formula & space group & case & functional & remark & surface energy γ [J/m^2] \\
\hline
Y2Re3Ir & R-3m & (10-11) surface & r2SCAN meta-GGA & - & 2.17 \\
Zn5Ga16Sn3SbAs23 (01-2) surface & #1 & - & r2SCAN meta-GGA & - & 0.78 \\
Ta(SeO3)F3 (11-20) surface & #143 & - & r2SCAN+rVV10 & - & 0.64 \\
NbIrSn & F-43m & (331) surface & r2SCAN meta-GGA & may be polar & 2.25 \\
Pb2O3 (10-2) surface & #14 & - & r2SCAN meta-GGA & - & 0.48 \\
ZnTeO4 (100) surface & #83 & - & r2SCAN meta-GGA & - & 0.26 \\
Pt2In3 (01-11) surface & #156 & - & r2SCAN meta-GGA & - & 0.94 \\
BaSc2Se4 (101) surface & #62 & - & r2SCAN meta-GGA & - & 0.65 \\
Zn5In2Sn5N12 & Cm & (110) surface & r2SCAN+rVV10 & - & 1.59 \\
Tb5NiBi2 (001) surface & #62 & - & r2SCAN meta-GGA & - & 0.80 \\
Mg2Ni3Pt (130) surface & #63 & - & r2SCAN meta-GGA & - & 1.71 \\
HfBi2 (010) surface & #58 & - & r2SCAN+rVV10 & - & 0.91 \\